[TPSS] KAu2P (I-42d, No. 122), -0.75% isotropic strain within the (001) plane (remark: doubtful): E_strained − E_unstrained = 0.292 meV atom⁻¹, average in-plane stress (tensile positive) = -0.187 GPa